| Compound | Symmetry | Case | Functional | Result |
|---|---|---|---|---|
| TaInSe$_2$ | P-6m2, hexagonal | - | r2SCAN | Fermi-level DOS including spin-orbit effects 0.50 per eV per atom |
| Cr$_2$CaBa$_2$F$_{14}$ | P2/c, monoclinic | - | r2SCAN+U | atomic volume 15.0 A^3/atom |
| Pu$_2$Ce$_3$O$_9$ | I-4m2, tetragonal | - | r2SCAN | magnetization 0.57 T; spin polarization ratio at the Fermi level 100 % |
| GeVS$_2$ | P6$_3$/mmc, hexagonal | - | r2SCAN | real dielectric function ε$_1$(633 nm) 5.0; dielectric loss factor ε″ at 633 nm wavelength 17 |
| HfCuAl | P-6m2 | - | r2SCAN | principal EFG component V$_{zz}$ at the Cu site 3.85 ×10²¹ V/m²; EFG asymmetry (Cu) 0.00; magnitude of C$_Q$(Cu) 20.5 MHz; highest Cu NQR frequency 10.2 MHz; principal EFG component V$_{zz}$ at the Al site 2.45 ×10²¹ V/m²; EFG asymmetry (Al) 0.00 |
| SnLa$_4$Sb$_2$Te | I-4m2, tetragonal | 121Sb Mössbauer resonance | r2SCAN+rVV10 | average Mössbauer isomer shift (IS) referenced to InSb 1.03 mm/s |
| MnMg$_2$Br$_6$ | P-31m, trigonal | - | r2SCAN+U+rVV10 | highest spin moment in any atom-centred sphere 4.56 μB |
| Pd$_3$Ni | I4/mmm, tetragonal | - | r2SCAN | μ_Ni 1.16 μB |
| Sn$_2$AlHf$_5$ | I4/mcm, tetragonal | - | r2SCAN | avg. Im ε$_{inter}$ for λ from 800 to 2500 nm 37 |
| C$_7$H$_5$FO$_3$ | P2$_1$/c, monoclinic | - | HSE06 | calculated smallest direct band-gap energy E$_g$,dir 3.75 eV; calculated energy gap including spin-orbit interaction 3.75 eV |
| Mn$_2$CoLi$_3$O$_6$ | C2, monoclinic | - | r2SCAN+U | energy above the convex hull 26 meV atom⁻¹; crystallographic density D$_x$ 4.44 g/cm3 |
| GdHF$_{10}$B$_2$ | P2$_1$/m, monoclinic | - | r2SCAN | m$_h$* along b 2.5 m_0; effective mass of holes at an angle of 2° to [101] 42 m_0 |
| Rh$_6$VSb | P4/mmm, tetragonal | - | r2SCAN | total magnetic moment per atom 0.00 μB/atom |
| Bi$_3$AsS$_3$ | P2$_1$/m, monoclinic | - | r2SCAN+rVV10 | crystallographic density D$_x$ 6.99 g/cm3 |
| MgRaGe | P4/nmm, tetragonal | - | r2SCAN | Fermi-level DOS including spin-orbit effects 0.07 per eV per atom |
| Sn$_{23}$Fe$_6$ | Fm-3m, cubic | - | r2SCAN | total magnetic moment per atom 0.00 μB/atom |
| C$_4$H$_{20}$MnN$_2$O$_{10}$S$_2$ | P-1, triclinic | - | r2SCAN+U+rVV10 | formation energy per atom -0.81 eV/atom |
| MnFr$_2$F$_5$ | P4/mmm, tetragonal | - | r2SCAN+U | magnitude of the Mn spin magnetic moment with spin-orbit coupling 3.29 μB |
| IrRh$_6$Ni | P4/mmm, tetragonal | - | r2SCAN | 3d orbital population per Ni atom (occupied states) 8.7; mean energy of the filled nickel 3d states measured from the Fermi level -2.07 eV; 4d orbital population per Rh atom (occupied states) 8.2; mean energy of the filled rhodium 4d states measured from the Fermi level -3.13 eV; 5d orbital population per Ir atom (occupied states) 7.8; mean energy of the filled iridium 5d states measured from the Fermi level -3.74 eV |
| IrNiBiO$_6$ | P4$_2$nm, tetragonal | - | r2SCAN+U | highest spin moment in any atom-centred sphere 1.68 μB; stabilization energy of the best altermagnetic state over the best competing magnetic state -29 meV per magnetic atom |
| GaMg$_2$SbN$_4$ | Pmn2$_1$, orthorhombic | - | r2SCAN | 11 component of the elastic stiffness tensor in Voigt notation 279 GPa; 12 component of the elastic stiffness tensor in Voigt notation 90.4 GPa; 13 component of the elastic stiffness tensor in Voigt notation 73.0 GPa; 22 component of the elastic stiffness tensor in Voigt notation 256 GPa; 23 component of the elastic stiffness tensor in Voigt notation 89.3 GPa; 33 component of the elastic stiffness tensor in Voigt notation 250 GPa |
| RuBaTeO$_6$ | P312, trigonal | - | r2SCAN | average spin moment m$_s$ per Ru site including the moments it induces 2 μB |
| TiLi$_2$NaBr$_6$ | P1, triclinic | - | r2SCAN+U+rVV10 shifted to the HSE06 gap | calculated excess of the optical onset over the energy gap 0.17 eV; threshold energy for direct absorption of 10 per micrometer 3.79 eV; absorption coefficient at 589 nm from direct transitions 0.00 per μm; theoretical maximum power conversion efficiency of a 0.5 μm thick solar cell from direct absorption 4.1 % |
| BiYLi$_2$Te$_4$ | P2/m, monoclinic | - | r2SCAN shifted to the HSE06 gap + spin-orbit coupling | calculated excess of the optical onset over the energy gap 0.18 eV; threshold energy for direct absorption of 10 per micrometer 1.76 eV; absorption coefficient at 589 nm from direct transitions 33 per μm; theoretical maximum power conversion efficiency of a 0.5 μm thick solar cell from direct absorption 28.2 % |
| FeN | F-43m, cubic | - | r2SCAN | distance between the nearest iron and nitrogen atoms 1.92 Å |
| Ni$_{13}$Dy$_3$B$_2$ | P6/mmm, hexagonal | - | r2SCAN | elastic shear modulus 83.9 GPa; Young modulus 217 GPa; transverse contraction ratio 0.29; crystallographic density D$_x$ 9.43 g/cm3; bulk modulus B 172 GPa; universal anisotropy factor A$_U$ 0.05 |
| AlNbTiC | P-6m2, hexagonal | - | r2SCAN | distance between the nearest titanium and carbon atoms 2.10 Å; distance between the nearest niobium and carbon atoms 2.19 Å; distance between the nearest niobium and aluminum atoms 2.87 Å; distance between the nearest titanium and aluminum atoms 2.87 Å |
| VLiKF$_6$ | C2, monoclinic | - | r2SCAN+U | effective density of states in the valence band at room temperature 2e+21 per cm³; energy offset ΔE to the next same-spin valence band 2.76 eV; absolute energy difference between the majority- and minority-spin VBMs 2.76 eV |
| RhY$_3$ | Pnma, orthorhombic | - | r2SCAN | μ_Rh 0.05 μB |
| MgCaP$_2$O$_7$ | P-1, triclinic | - | HSE06 | calculated smallest direct band-gap energy E$_g$,dir 7.22 eV; calculated energy gap including spin-orbit interaction 7.22 eV |
| Ga$_6$AgMg$_5$ | Immm, orthorhombic | - | r2SCAN | Ag 4d projected DOS at the Fermi level (states/eV per Ag atom) 0.065; Ga 4s projected DOS at the Fermi level (states/eV per Ga atom) 0.091; Ga 4p projected DOS at the Fermi level (states/eV per Ga atom) 0.40 |
| AlHf$_4$C$_3$ | P6$_3$/mmc, hexagonal | - | r2SCAN | absorption cross section per unit volume of a small sphere in water from 400 to 700 nm 15 μm²/μm³; absorption cross section per unit volume of a small sphere in water from 700 to 1350 nm 5.8 μm²/μm³ |